Calculated properties

formula  symmetry  theory  result
Cr3 Mn4 V1  Pmmm, no. 47  r²SCAN  V atomic magnetic moment μ(V) -2.06 μ_B
Al3 Sc12 Zr1  P4/mmm, no. 123  r²SCAN  Zr atomic magnetic moment μ(Zr) 0.05 μ_B
Ce1 Li4 Np3 S8  R-3m, no. 166  r²SCAN  Ce atomic magnetic moment μ(Ce) -0.94 μ_B; Np atomic magnetic moment μ(Np) 3.63 μ_B
Hf1 P1 Ti1  Pnma, no. 62  r²SCAN  Ti atomic magnetic moment μ(Ti) 0.13 μ_B
Br6 Cu2 K2 Na1  C2/m, no. 12  r²SCAN+rVV10  Cu atomic magnetic moment μ(Cu) 0.29 μ_B
Rh2AuIn  Fm-3m  r²SCAN  Rh atomic magnetic moment μ(Rh) 0.35 μ_B; Au atomic magnetic moment μ(Au) 0.04 μ_B
Tl2CeNp2S6  C2/m  r²SCAN+rVV10  Ce atomic magnetic moment μ(Ce) 0.62 μ_B; Np atomic magnetic moment μ(Np) 3.44 μ_B
As4 Ir1 Pt3 Sr2  P-4m2, no. 115  r²SCAN  Ir atomic magnetic moment μ(Ir) 0.26 μ_B
Sc5GeSb2  Pnma  r²SCAN  Ge atomic magnetic moment μ(Ge) -0.04 μ_B
Ce2 Cr1 Se6 Tl3  C2/m, no. 12  r²SCAN+rVV10  Ce atomic magnetic moment μ(Ce) 0.98 μ_B; Cr atomic magnetic moment μ(Cr) 3.06 μ_B
Fe1 Ru3 Y2  R-3m, no. 166  r²SCAN  Y atomic magnetic moment μ(Y) -0.10 μ_B; Fe atomic magnetic moment μ(Fe) 2.86 μ_B; Ru atomic magnetic moment μ(Ru) -0.08 μ_B
Co1 Sn1 Y3  P2_1/m, no. 11  r²SCAN  Co atomic magnetic moment μ(Co) 1.41 μ_B; Sn atomic magnetic moment μ(Sn) -0.07 μ_B
Mn1 Nb5  P4/mmm, no. 123  r²SCAN  Mn atomic magnetic moment μ(Mn) 2.87 μ_B
Ba1 O6 Pu1 Ti1  P-31c, no. 163  r²SCAN+U  Pu atomic magnetic moment μ(Pu) 2.13 μ_B; O atomic magnetic moment μ(O) -0.09 μ_B
WCrFeAl  F-43m  r²SCAN  W atomic magnetic moment μ(W) -0.17 μ_B
C9H10EuNO12  P-1  r²SCAN+rVV10  Eu atomic magnetic moment μ(Eu) 5.98 μ_B
huntite-type GdGa3(BO3)4  -  r²SCAN  Gd atomic magnetic moment μ(Gd) 6.89 μ_B
Cl5 Cs1 Pu1 Rb2  Immm, no. 71  r²SCAN+U  Pu atomic magnetic moment μ(Pu) 5.38 μ_B
Cl6 Na1 Pu1 Rb1  P-31c, no. 163  r²SCAN+U  Pu atomic magnetic moment μ(Pu) 3.86 μ_B
Cl8 K1 Pu1 Sn2  P-1, no. 2  r²SCAN+U  Pu atomic magnetic moment μ(Pu) 4.73 μ_B
Ag1 Ca1 Cl6 Mo1  P-31c, no. 163  r²SCAN+U+rVV10  Mo atomic magnetic moment μ(Mo) 2.16 μ_B
Co1 Cu2 Mn3 O24 P6  P1, no. 1  r²SCAN+U  Co atomic magnetic moment μ(Co) 3.04 μ_B
Y2ScSb2  P4/mbm  r²SCAN+rVV10  Y atomic magnetic moment μ(Y) 0.13 μ_B; Sc atomic magnetic moment μ(Sc) 0.23 μ_B; Sb atomic magnetic moment μ(Sb) -0.03 μ_B
Au1 Mn1 Pd1 Zn1  I-4m2, no. 119  r²SCAN  Mn atomic magnetic moment μ(Mn) 4.12 μ_B; Pd atomic magnetic moment μ(Pd) 0.17 μ_B; Au atomic magnetic moment μ(Au) 0.08 μ_B; Zn atomic magnetic moment μ(Zn) -0.03 μ_B